Task: estimate the DFT (LDA) result for B5NAs4 (Imm2).
Answer: hole effective mass m_h* harmonically averaged over directions 0.243 m₀

Q: What does DFT-r2SCAN give for Cu4ZrS4 (I-42m) (ε_biax = +0.8% in the (110) plane)?
A: The elastic strain energy is 1.036 meV per atom and the average in-plane normal stress (+ tensile, − compressive) is 1.117 GPa.

Q: What does DFT-PBEsol give for LiICl2 (P6_3/mmc) (remark: doubtful: the cell is unstable against strain in DFT)?
A: The second-order elastic constant C11 is 26.63 GPa, the second-order elastic constant C12 is 10.16 GPa, the second-order elastic constant C13 is 13.17 GPa, the second-order elastic constant C33 is 99.02 GPa and the second-order elastic constant C44 is -5.67 GPa.

Task: estimate the DFT-HSE06 result for LaCuO (P4/nmm) (remark: without LO-TO splitting).
Answer: highest phonon wavenumber at q = 0 (without LO–TO splitting) 458 cm⁻¹